{"formula": "4H-silicon carbide", "case": "beryllium–titanium defect pair (Be_Si–Ti_Si), 4H polytype, charge 0, spin 1, on the hexagonal site of Si and the quasi-cubic site of Si, about Cs symmetry, nucleus: Ti with 4 C at 1.99 to 2.06 Å, part of the defect, 4.33 Å from the atom with the most spin", "xc": "PBEsol on HSE06 geometries", "remark": "not checked against measurements", "⁴⁷Ti quadrupolar coupling constant [MHz]": 16.7}
{"formula": "the reaction Al(iPr-amd)(CH3)* → Al(CH3)* + iPr-amd* on Al-terminated Ni2Al3(10-11)", "case": "iPr-amd: N,N'-diisopropylacetamidinate", "xc": "rev-vdW-DF2", "remark": "DFT didn't follow the whole path", "Al-N bond length in the transition state (breaking bond) [Å]": 3.28, "rigid-slab imaginary frequency at the first-order saddle point, given as a positive number [cm^-1]": 46, "net Bader charge of the adsorbate at the transition state [e]": -2.57, "zero-point vibrational energy correction to the forward reaction barrier [eV]": -0.04}
{"formula": "wurtzite GaN with Zn on 25% of the cation sites and Ge on 25% of the cation sites", "case": "stress-free, one quasi-random Ga24Zn12Ge12N48 cell", "xc": "r2SCAN+rVV10", "average effective coordination number of N": 3.8, "mean bond length of nitrogen atoms [Å]": 1.933}
{"formula": "h-BN", "sg": "P63/mmc", "case": "Be on B's site next to N on B's site, at the measured lattice, charge 0, spin 1/2, about Cs symmetry, nucleus: N with 3 B at 1.43 to 1.44 Å, 2.89 Å from the atom with the most spin", "xc": "PBEsol on HSE06 geometries", "remark": "the sign means little, as η is near 1", "e²Qq/h (¹⁴N) [MHz]": -0.31}
{"formula": "beta-gallium oxide", "case": "carbon–vacancy defect pair (C_O–V_O), at O sites with 3 Ga neighbors (average 1.91 Å) and 4 Ga neighbors (average 2.01 Å), spin moment 0 μB in the 0 charge state and 1 μB in the -1 charge state", "xc": "HSE06", "remark": "one charge is never the lowest (negative U); one vibration describes it poorly; from an extrapolated curve; such barriers missed their lab check, and real ones can be far lower", "Marcus electron-capture barrier, q = 0 [eV]": 0.42}
{"formula": "InAlP2 (P-4m2) with S on 3.12% of the P sites (6.8×10²⁰ cm⁻³)", "case": "ordered alloy, periodic array of neutral dopants, at the undoped r2SCAN lattice, no spin-orbit coupling", "xc": "r2SCAN", "remark": "not checked against measurements; the sampled k-points may miss some valleys", "EF − E_CBM [eV]": 0.249}
{"formula": "anatase titanium dioxide", "case": "zinc incorporated on the titanium sublattice, total spin moment of 1 μB in the -1 charge state and 0 μB in the -2 charge state", "xc": "HSE06 + one-dimensional multiphonon theory", "remark": "one charge is never the lowest (negative U); other routes probably dominate; such values missed their lab check badly, and real capture can be far faster", "direct MPE electron capture cross section at room temperature (initial charge -1) [cm²]": 2.3e-21, "direct MPE electron capture cross section at 150 K (initial charge -1) [cm²]": 5.5e-22, "direct MPE electron capture cross section at 450 K (initial charge -1) [cm²]": 7.1e-21, "electron capture coefficient Cn at room temperature by direct multiphonon capture, initial charge state -1 [cm³/s]": 2.9e-14, "apparent activation energy for thermally activated electron capture, from σn(T) near 300 K, capture at charge -1 [eV]": 0.07}
{"formula": "transition state of the gas-phase ligand exchange MoH2(EtCp)2 + AlH3 → MoH3(EtCp) + AlH2(EtCp)", "case": "singlet PES, step 2/2", "xc": "ωB97X-D3(BJ)", "absolute value of the imaginary frequency [cm^-1]": 137, "additional inter-reactant Mo–Al bond distance [Å]": 2.93, "Mayer bond order for the additional inter-reactant Mo-Al bond": 0.29, "additional inter-reactant H–Al bond distance [Å]": 2.14, "Mayer bond order for the additional inter-reactant H-Al bond": 0.17, "Hirshfeld group charge Q of the atoms originating from the first reactant [e]": 0.17}
{"formula": "amorphous mixed oxide of indium, gallium and zinc in the atomic proportions 1:4:1", "case": "O atom (bonded to 2 In, 1 Ga and 1 Zn; 3.79 Å from the defect) at an O vacancy (charge 0; the missing O was bonded to 2 Ga; nearest metals Ga at 1.7 Å, Ga at 1.7 Å, Zn at 2.7 Å, Ga at 2.9 Å and Zn at 3.1 Å)", "xc": "r2SCAN", "remark": "such values missed their lab check; a learned potential made the glass", "¹⁷O quadrupole coupling constant (C_Q) [MHz]": -2.40, "ηQ": 0.62}
{"formula": "atomic Cl adsorbed on Si-terminated CoSi2(111) precovered with 1.3 iPr-amd per nm²", "case": "1.49 nm² cell, iPr-amd: N,N'-diisopropylacetamidinate", "xc": "optB88-vdW//rev-vdW-DF2", "remark": "the same calculation in rev-vdW-DF2 missed its lab check on clean surfaces", "chemisorption or physisorption energy (negative if bound) [eV]": -3.41}
{"formula": "indium zinc oxide (amorphous, 1 In per 5 Zn)", "case": "O atom (bonded to 1 In and 3 Zn; 3.03 Å from the defect) at interstitial H (charge -1; as H on metal; nearest metals Zn at 1.7 Å, Zn at 1.7 Å, Zn at 2.6 Å, In at 2.6 Å and In at 3.3 Å)", "xc": "r2SCAN", "remark": "such values missed their lab check; a learned potential made the glass; usually not the lowest form at this charge", "¹⁷O quadrupole coupling constant (C_Q) [MHz]": 1.69, "ηQ": 0.58}
{"formula": "wet-chemical oxidation of the Ge-Ge bond in a Ge(OH)₂F-GeH₃ cluster representing germanium by aqueous HO₂⁻", "case": "1 M etchant, +3 explicit H2O, multi-step oxidation", "xc": "ωB97M-V/C-PCM//B3LYP-D4", "remark": "this method missed its lab check; the change with temperature is unreliable; probably too high, as this functional overestimates saddles with a long O-O bond; ωB97M-V's barriers for Ge and SiGe are far above those from measured etch rates", "log10 k (Eyring, per bond, k in s⁻¹, 80 °C, 1 M etchant)": 0.6}
{"formula": "added Mo atom in a-Ta₂O₅", "case": "charge q = +5, average of all cells", "xc": "r2SCAN", "remark": "not checked against measurements; a learned potential made the glass; a lower path may be missing; a saddle is unconfirmed", "Em for migration 10 Å away from the lowest-energy site [eV]": 3.27}
{"formula": "clean c(4×4)α-reconstructed GaAs(001) surface", "case": "reaction GaCl3(g) → GaCl2* + Cl* (dissociative adsorption; GaCl2 goes to the As atom and Cl to the Ga atom) at the two atoms of one dimer (bare Ga and bare As), dimer at the centre of its block, simulation cell of 1.28 nm²", "xc": "rev-vdW-DF2//r2SCAN+rVV10", "remark": "r2SCAN+rVV10 missed its lab check on barriers", "ΔE‡ (from the adsorbed state) [eV]": 0.37, "ETS relative to separated reactants [eV]": -0.87, "reverse barrier [eV]": 0.06}
{"formula": "aqueous cleavage of the Si-Si bond of SiH(OSiH3)(SiH3)-SiH3 (a cluster model of silicon's native oxide) by F⁻ with NH4⁺", "case": "3 extra explicit H2O, [preassociated etchant] = 1 M, associative mechanism", "xc": "ωB97M-V/SMD//B3LYP-D4", "remark": "this method missed its lab check", "Gibbs free energy barrier at 25 °C (largest rise from the reactants or any preceding minimum) [kJ mol⁻¹]": 73.1, "log10 of the Eyring rate constant per bond (s⁻¹) at 25 °C and 1 M preassociated etchant": 0.0}
{"formula": "cubic yttrium oxide", "sg": "#206", "case": "fluorine–nitrogen defect pair (F_O–N_O), charge -1, spin 1/2, about C1 symmetry, nucleus: Y with 5 O at 2.23 to 2.36 Å and 1 F at 2.32 Å, with the most spin", "xc": "DD-PBE0 on HSE06 geometries", "remark": "hardly checked against measurements for such a metal; this charge is never the stable one; the orbital term is left out, and may be large; the isotropic part lacks core polarization", "⁸⁹Y Fermi contact coupling a_iso [MHz]": -34.0, "⁸⁹Y uniaxial hyperfine constant (A∥ − a_iso)/2 [MHz]": -3.32}